{"compound": "gas-phase ligand-exchange reaction SnCl4 + SiH2I2 → SnCl3I + SiH2ClI", "method": "ωB97M-V//ωB97X-D3(BJ)", "remark": "not checked against measurements", "singlet TS enthalpy relative to isolated reactants (T = 298 K) [kJ mol⁻¹]": 100.8}
{"compound": "the gas-phase protolysis RhCp(CO)2 + N2H4 → Rh(NH2NH)(CO)2 + CpH", "method": "PBE0-D3(BJ)//ωB97X-D3(BJ)", "remark": "the same calculation in ωB97M-V missed its lab check on activation energies", "singlet TS enthalpy relative to isolated reactants (T = 298 K) [kJ mol⁻¹]": 113.8}
{"compound": "gas-phase reaction Al(MeCp)Cl2 → AlHCl2 + cyclo[C(CH2)CHCHCHCH]", "method": "r2SCAN+rVV10//PBE0-D3(BJ)", "remark": "the same calculation in ωB97M-V missed its lab check on main-group barriers; the saddle lies below the separated products; a bond opens before this saddle, over an unknown barrier", "activation enthalpy ΔH‡ at 298 K, one step [kJ mol⁻¹]": 194.1}
{"compound": "gas-phase reaction SiCl3N(CH3)2 → CH3NCH2 + SiHCl3", "method": "CCSD(T)//PBE0-D3(BJ)", "remark": "the same calculation in ωB97M-V missed its lab check on main-group barriers", "activation enthalpy ΔH‡ at 298 K, one step [kJ mol⁻¹]": 322.8}
{"compound": "gas-phase reaction Sr(NMe2)2 → SrH(NMe2) + MeN=CH2", "method": "ωB97M-V//PBE0-D3(BJ)", "remark": "not checked against measurements; the saddle lies below the separated products", "ΔH‡_298K for a single step [kJ mol⁻¹]": 89.3, "one-step free-energy barrier, ΔG‡, at T = 298 K and p = 1 bar [kJ mol⁻¹]": 88, "one-step free-energy barrier, ΔG‡, at T = 500 K and p = 1 bar [kJ mol⁻¹]": 87, "one-step free-energy barrier, ΔG‡, at T = 700 K and p = 1 bar [kJ mol⁻¹]": 85}
{"compound": "the gas-phase silylation Ni(CH2CHCH2)Cp + SiH4 → Ni(CH2CHCH2)(SiH3) + CpH", "method": "r2SCAN-D4//ωB97X-D3(BJ)", "remark": "not checked against measurements; the saddle lies below the separated products; part of the path wasn't followed, so the barrier may be higher", "singlet TS enthalpy relative to isolated reactants (T = 298 K) [kJ mol⁻¹]": 89.6}
{"compound": "gas-phase reaction MoCpMe(CO)3 + H2 → MoCpH(CO)3 + CH4", "method": "PBE0-D3(BJ)", "remark": "not checked against measurements; oxidative addition wasn't searched", "single-step enthalpy barrier at 298 K from separated reactants [kJ mol⁻¹]": 184.4, "entropy change from separated reactants to the transition state of one step (298 K, 1 bar) [J/(mol K)]": -100}
{"compound": "gas-phase reaction LaEt3 + NH3 → LaEt2(NH2) + C2H6", "method": "ωB97M-V//PBE0-D3(BJ)", "remark": "not checked against measurements; the reactants first form a complex; the barrier from the reactants' complex may be much higher", "single-step enthalpy barrier at 298 K from separated reactants [kJ mol⁻¹]": -26.3, "activation Gibbs energy ΔG‡ at 298 K and 1 bar for a single step, with separated reactants as the zero of energy [kJ mol⁻¹]": 13, "activation Gibbs energy ΔG‡ at 500 K and 1 bar for a single step, with separated reactants as the zero of energy [kJ mol⁻¹]": 41, "activation Gibbs energy ΔG‡ at 700 K and 1 bar for a single step, with separated reactants as the zero of energy [kJ mol⁻¹]": 68}
{"compound": "the gas-phase reaction Sb(vinyl)3 → SbH(vinyl)2 + C2H2", "method": "ωB97M-V//PBE0-D3(BJ)", "remark": "not checked against measurements", "ΔH‡_298K for a single step [kJ mol⁻¹]": 314.0, "one-step free-energy barrier, ΔG‡, at T = 298 K and p = 1 bar [kJ mol⁻¹]": 313, "one-step free-energy barrier, ΔG‡, at T = 500 K and p = 1 bar [kJ mol⁻¹]": 311, "one-step free-energy barrier, ΔG‡, at T = 700 K and p = 1 bar [kJ mol⁻¹]": 308}
{"compound": "conversion of Ir(acac)(CO)2 to IrH(acac)(CH3)(CO)2 by vapor-phase oxidative addition of CH4", "system": "acac: acetylacetonate", "method": "ωB97M-V//ωB97X-D3(BJ)", "remark": "this method missed its lab check on activation energies", "singlet TS enthalpy relative to isolated reactants (T = 298 K) [kJ mol⁻¹]": 163.8}
{"compound": "gas-phase reaction TeH(NHtBu) → Te + tBuNH2", "method": "PBE0-D3(BJ)", "remark": "not checked against measurements; the products need a change of spin", "ΔH‡_298K for a single step [kJ mol⁻¹]": 135.8, "one-step activation entropy at 298 K and 1 bar [J/(mol K)]": -2}
{"compound": "gas-phase reaction SiH3(NEt2) + HF → SiH3F + HNEt2", "method": "CCSD(T)//PBE0-D3(BJ)", "remark": "not checked against measurements; the barrier from the reactants' complex may be much higher", "single-step enthalpy barrier at 298 K from separated reactants [kJ mol⁻¹]": 12.2}
{"compound": "gas-phase reaction GeCl3(OiPr) → GeHCl3 + Me2CO", "method": "ωB97M(2)//PBE0-D3(BJ)", "remark": "not checked against measurements", "ΔH‡_298K for a single step [kJ mol⁻¹]": 255.5}
{"compound": "gas-phase proton-transfer reaction Al(CH3)3 + N2H4 → Al(NH2NH)(CH3)2 + CH4", "method": "CCSD(T)//ωB97X-D3(BJ)", "remark": "the same calculation in ωB97M-V missed its lab check on activation energies", "singlet TS enthalpy relative to isolated reactants (T = 298 K) [kJ mol⁻¹]": 17.9}
{"compound": "vapor-phase oxidative addition (OA) step RhCl(PF3)2 + Si2H6 → Rh(SiH3)2Cl(PF3)2", "method": "PBE0-D3(BJ)//ωB97X-D3(BJ)", "remark": "the same calculation in ωB97M-V missed its lab check on activation energies", "singlet TS enthalpy relative to isolated reactants (T = 298 K) [kJ mol⁻¹]": -93.4}
{"compound": "gas-phase proton-transfer reaction Al(CH3)3 + CH3OH → Al(CH3O)(CH3)2 + CH4", "method": "CCSD(T)//ωB97X-D3(BJ)", "remark": "the same calculation in ωB97M-V missed its lab check on activation energies", "singlet TS enthalpy relative to isolated reactants (T = 298 K) [kJ mol⁻¹]": -19.8}
{"compound": "the gas-phase reaction Zn(NEtMe)2 → Zn(NHMe)(NEtMe) + C2H4", "method": "r2SCAN-D4//PBE0-D3(BJ)", "remark": "not checked against measurements", "ΔH‡_298K for a single step [kJ mol⁻¹]": 251.8}
{"compound": "gas-phase reaction HfCp2Me2 + NH3 → HfCp2Me(NH2) + CH4", "method": "CCSD(T)//PBE0-D3(BJ)", "remark": "not checked against measurements; the barrier from the reactants' complex may be much higher", "single-step enthalpy barrier at 298 K from separated reactants [kJ mol⁻¹]": 76.9}
{"compound": "the gas-phase reaction AlEt2Cl + HF → AlEtFCl + C2H6", "method": "ωB97M(2)//PBE0-D3(BJ)", "remark": "not checked against measurements; the reactants first form a complex; the barrier from the reactants' complex may be much higher", "single-step enthalpy barrier at 298 K from separated reactants [kJ mol⁻¹]": -16.6}
{"compound": "silyl-transfer reaction ZrCl4 + Si2H6 → Zr(SiH3)Cl3 + SiH3Cl in the gas phase", "method": "PBE0-D3(BJ)//ωB97X-D3(BJ)", "remark": "not checked against measurements", "singlet TS enthalpy relative to isolated reactants (T = 298 K) [kJ mol⁻¹]": 132.4}
{"compound": "gas-phase reaction Hacac → CH3CCC(CH3)O + H2O", "system": "Hacac: acetylacetone (enol)", "method": "optB88-vdW//PBE0-D3(BJ)", "remark": "the same calculation in ωB97M-V missed its lab check on main-group barriers", "activation enthalpy ΔH‡ at 298 K, one step [kJ mol⁻¹]": 356.4}
{"compound": "gas-phase addition of NH3 to OsO4 to form OsO3(NH2)(OH)", "method": "CCSD(T)//ωB97X-D3(BJ)", "remark": "not checked against measurements; its basis overbinds saddles with such heavy atoms, so the barrier is probably too low", "singlet TS enthalpy relative to isolated reactants (T = 298 K) [kJ mol⁻¹]": 117.8}
{"compound": "gas-phase reaction SiH3(StBu) → SiH3(SH) + Me2C=CH2", "method": "PBE0-D3(BJ)", "remark": "not checked against measurements", "ΔH‡_298K for a single step [kJ mol⁻¹]": 207.6, "one-step activation entropy at 298 K and 1 bar [J/(mol K)]": 19}
{"compound": "gas-phase reaction AlH2(NHtBu) → AlH2(NH2) + Me2C=CH2", "method": "PBE0-D3(BJ)", "remark": "not checked against measurements", "ΔH‡_298K for a single step [kJ mol⁻¹]": 298.0, "one-step activation entropy at 298 K and 1 bar [J/(mol K)]": 3}
{"compound": "gas-phase reaction SeHBr → Se + HBr", "method": "r2SCAN-D4//PBE0-D3(BJ)", "remark": "not checked against measurements; the products need a change of spin", "ΔH‡_298K for a single step [kJ mol⁻¹]": 191.7}
{"compound": "gas-phase reaction CoF2 + SiH4 → CoHF + SiH3F", "method": "CCSD(T)//PBE0-D3(BJ)", "remark": "not checked against measurements; the program warned about an electronic state; oxidative addition wasn't searched", "single-step enthalpy barrier at 298 K from separated reactants [kJ mol⁻¹]": -3.7}
{"compound": "gas-phase reaction Ti(NEt2)4 + H2 → TiH(NEt2)3 + HNEt2", "method": "PBE0-D3(BJ)", "remark": "not checked against measurements", "single-step enthalpy barrier at 298 K from separated reactants [kJ mol⁻¹]": 103.2, "entropy change from separated reactants to the transition state of one step (298 K, 1 bar) [J/(mol K)]": -137}
{"compound": "gas-phase reaction ZnCl(NHiPr) → ZnHCl + HN=CMe2", "method": "r2SCAN-D4//PBE0-D3(BJ)", "remark": "not checked against measurements", "ΔH‡_298K for a single step [kJ mol⁻¹]": 149.1}
{"compound": "gas-phase proton-transfer reaction HfF4 + HI → HfF3I + HF", "method": "ωB97M-V//ωB97X-D3(BJ)", "remark": "this method missed its lab check on activation energies; the saddle lies below the separated products", "singlet TS enthalpy relative to isolated reactants (T = 298 K) [kJ mol⁻¹]": 29.2}
{"compound": "the gas-phase reaction Al(CH2CHCH2)(N(CH3)2)2 → AlH(CH2CHCH2)(N(CH3)2) + CH3NCH2", "method": "PBE0-D3(BJ)", "remark": "the same calculation in ωB97M-V missed its lab check on main-group barriers; the saddle lies below the separated products", "activation enthalpy ΔH‡ at 298 K, one step [kJ mol⁻¹]": 162.7, "ΔS‡(298 K, 1 bar), single step [J/(mol K)]": -4}
{"compound": "vapor-phase oxidative addition (OA) step RhCl(CO) + CH3CH2I → Rh(C2H5)ClI(CO)", "method": "CCSD(T)//ωB97X-D3(BJ)", "remark": "the same calculation in ωB97M-V missed its lab check on activation energies; backside and radical paths weren't searched; its basis overbinds saddles with such heavy atoms, so the barrier is probably too low", "singlet TS enthalpy relative to isolated reactants (T = 298 K) [kJ mol⁻¹]": -64.2}
{"compound": "gas-phase addition of Si2H6 to MoO2Cl2 to form MoO(SiH3O)(SiH3)Cl2", "method": "PW6B95-D3(BJ)//ωB97X-D3(BJ)", "remark": "not checked against measurements", "singlet TS enthalpy relative to isolated reactants (T = 298 K) [kJ mol⁻¹]": 112.8}